Simulation summary

According to PBEsol, a (11-20)-oriented surface of rhombohedral Ru6Pt in No. 166 (5.4 Å film) has a work function of 4.8 eV.

According to PBEsol, a (10-11)-oriented surface of rhombohedral Nb7Mn6 in No. 166 (4.2 Å film) has a work function of 4.0 eV.

According to r2SCAN, a (100)-oriented surface of orthorhombic NbW2 in No. 65 (9.6 Å film) has a work function of 4.2 eV.

At the r2SCAN level, a neutral Se-on-Co antisite defect in a sheet of CoPtSe4 (36-atom cell) shows a work function of 5.6 eV.

According to SCAN+rVV10, a (010)-oriented surface of monoclinic disilicon carbide in No. 10 (7.7 Å film) has a work function of 4.7 eV.

According to WC, a (100)-oriented surface of monoclinic Fe5Ni7 in No. 12 (15.8 Å film) has a work function of 4.4 eV.

At the PBEsol level, a (101)-oriented surface of tetragonal V4SiSb2 in No. 140 (6.3 Å film) shows a work function of 4.4 eV.

At the WC level, a (110)-oriented surface of tetragonal MgScHfFe in No. 99 (8.6 Å film) shows a work function of 3.2 eV.

At the LDA level, a (0001) film of Ga2PAs (about 13 Å thick, with In for the outermost Ga) shows a work function of 4.5 eV.

At the r²SCAN+SOC level, the (100) surface of SrScSn in P4/nmm (11.9 Å film) shows a work function of 3.3 eV.

At the MS-B86bl level, the (001) surface of Mg2GaAl2 in P2/m (13.8 Å film) shows a work function of 4.1 eV.

According to HISS, the (100) surface of OsTe2 in Pnnm (15.8 Å film) has a work function of 4.7 eV.

According to r2SCAN, a (10-10)-oriented surface of hexagonal TiPo in No. 194 (6.5 Å film) has a work function of 3.9 eV.

According to BEEF-vdW, a (10-10) film of Zr2NiZn3 (about 9 Å thick (on the ordered crystal's own axes), with Hg for the outermost Zn) (remark: doubtful) has a work function of 4.0 eV.

According to r²SCAN+rVV10, a (11-20)-oriented surface of hexagonal trinickel carbide in No. 182 (4.5 Å film) has a work function of 4.7 eV.

According to PBEsol, a (100) film of MgPt2In (about 8 Å thick ({110} on the underlying tetragonal axes)) has a work function of 4.3 eV.

At the r2SCAN level, a (0001)-oriented surface of trigonal Sr2PtIn6 in No. 164 (12.6 Å film) shows a work function of 4.2 eV.

According to vdW-DF3-opt1, a (001)-oriented surface of monoclinic Rh5NiIn6 in No. 10 (20.5 Å film) has a work function of 4.8 eV.

According to HSE06, the (100) surface of CaAuCuGe2 in I-4m2 (10.6 Å film) has a work function of 4.2 eV.

According to PBEsol, a (001) film of RhSb (about 10 Å thick, with Bi for the outermost Sb) has a work function of 4.3 eV.

At the mBEEF level, a (100)-oriented surface of orthorhombic HfTi2N in No. 65 (11.4 Å film) shows a work function of 4.3 eV.

According to r²SCAN+SOC, a (100)-oriented surface of tetragonal YScSb in No. 129 (10.7 Å film) has a work function of 3.5 eV.

According to LDA, a (010)-oriented surface of triclinic Au3Ge2 in No. 2 (5.3 Å film) has a work function of 4.8 eV.

At the r2SCAN level, the (100) surface of VSn2 in I4/mcm (10.0 Å film) shows a work function of 4.6 eV.

According to r2SCAN, the (110) surface of Y5RuCu4 in P4/mmm (9.6 Å film) has a work function of 3.4 eV.

According to SG4, a (110) film of Y3Pt2Ni (about 12 Å thick ({110} on the underlying cubic axes), with Ir for the outermost Pt) has a work function of 3.3 eV.

According to PBEsol, a (100) film of WIr3 (about 9 Å thick ({0001} on the underlying hexagonal axes), with Co for the outermost Ir) has a work function of 4.9 eV.

According to r2SCAN, a (010)-oriented surface of orthorhombic Ti2GaGe3 in No. 38 (10.9 Å film) has a work function of 4.6 eV.

At the LDA level, the (11-20) surface of In5As2Sb3 in R-3m (6.1 Å film) shows a work function of 4.3 eV.

According to PBEsol, the (110) surface of CoNi4 in I4/m (11.6 Å film) has a work function of 4.6 eV.

At the PBEsol level, a (100)-oriented surface of tetragonal SrCuRhSb2 in No. 129 (6.8 Å film) shows a work function of 3.9 eV.

According to PBEsol, a (010)-oriented surface of orthorhombic NiYb in No. 62 (7.8 Å film) has a work function of 3.3 eV.